Calculations on Hf2TaAu(110) (space group P4/mmm) (4.7 Å slab) with GGA-PBEsol yield an average DOS within approximately ±0.2 eV of the Fermi level of 1.399 states/eV per atom.

Calculations on a film with its surfaces parallel to the (10-10) planes of Mg2Eu (approximately 11 Å thick) with HSE06 yield an average DOS within approximately ±0.2 eV of the Fermi level of 0.614 states/eV per atom, a degree of spin polarisation around E_F of 11.63 % and a largest local magnetic moment (spin contribution) of 7.193 μ_B.

Calculations on Sc5PSe4(100) (space group I4/m) (8.5 Å slab) with GGA-PBEsol yield an average DOS within approximately ±0.2 eV of the Fermi level of 0.511 states/eV per atom.

Calculations on Rh2Pt3(110) (space group I4/mmm) (3.9 Å slab) with HSE06 (remark: doubtful) yield an average DOS within approximately ±0.2 eV of the Fermi level of 0.866 states/eV per atom.

Calculations on a film with its surfaces parallel to the (11-20) planes of Sc2SiS (~7 Å thick ({110} of the parent cubic lattice), outermost Sc replaced by Ga) with r²SCAN yield an average DOS within approximately ±0.2 eV of the Fermi level of 0.296 states/eV per atom.

Calculations on CrFe3Sb4(10-10) (space group P-3m1) (10.2 Å slab) with TM yield an average DOS within approximately ±0.2 eV of the Fermi level of 0.765 states/eV per atom, a degree of spin polarisation around E_F of -25.44 % and a largest local magnetic moment (spin contribution) of 3.095 μ_B.

Calculations on RuRh2Pd(110) (space group P4/mmm) (5.7 Å slab) with r²SCAN+SOC (remark: doubtful) yield an average DOS within approximately ±0.2 eV of the Fermi level of 1.216 states/eV per atom.

With HSE03, we obtain for Sc4PtNi2Au(10-10) (space group R-3m) (6.6 Å slab) an average DOS within approximately ±0.2 eV of the Fermi level of 0.593 states/eV per atom.